DFT results

With r2SCAN+rVV10 with HSE06 band edges, we obtain for Bi2Te2Se(0001) [R-3m] covered by InP(111)A [F-43m], lattice match 2 a band offset VBM(InP) − VBM(Bi2Te2Se) of 0.650 eV and a band offset CBM(InP) − CBM(Bi2Te2Se) of 1.74 eV.
Calculations on NiO(100) [Fm-3m] covered by AlInAs2(001) [P-4m2] [zincblende (100)] with r2SCAN+rVV10 with HSE06 band edges yield a band offset VBM(AlInAs2) − VBM(NiO) of 1.49 eV and a band offset CBM(AlInAs2) − CBM(NiO) of -1.74 eV.
Calculations on Ca3V2O8(11-2) [C2/m] covered by CsICl2(10-11) [R-3m] with r2SCAN+rVV10 with HSE06 band edges yield a band offset VBM(CsICl2) − VBM(Ca3V2O8) of 1.50 eV and a band offset CBM(CsICl2) − CBM(Ca3V2O8) of -0.296 eV.
Calculations on GaF3(01-12) [R-3c] covered by Sb2Te2Se(0001) [R-3m] with r2SCAN+rVV10 with HSE06 band edges yield a band offset VBM(Sb2Te2Se) − VBM(GaF3) of 7.66 eV and a band offset CBM(Sb2Te2Se) − CBM(GaF3) of 0.102 eV.
With r2SCAN+rVV10 with HSE06 band edges, we obtain for Fm-3m AgCl(111) on P63/mmc BN(0001) a band offset VBM(AgCl) − VBM(BN) of 0.651 eV and a band offset CBM(AgCl) − CBM(BN) of -2.51 eV.
With r2SCAN+rVV10 with HSE06 band edges, we obtain for Pnnm OsP2(010) on R-3c Al2O3(01-12) a band offset VBM(OsP2) − VBM(Al2O3) of 2.90 eV and a band offset CBM(OsP2) − CBM(Al2O3) of -3.92 eV.
Calculations on SnO2(100) [P42/mnm] covered by Na2O(111) [Fm-3m] with r2SCAN+rVV10 with HSE06 band edges yield a band offset VBM(Na2O) − VBM(SnO2) of 2.60 eV and a band offset CBM(Na2O) − CBM(SnO2) of 3.34 eV.
With r2SCAN+rVV10 with HSE06 band edges, we obtain for P-3m1 La2O2Se(0001) on Fd-3m Ge(111) a band offset VBM(La2O2Se) − VBM(Ge) of -2.06 eV and a band offset CBM(La2O2Se) − CBM(Ge) of 0.527 eV.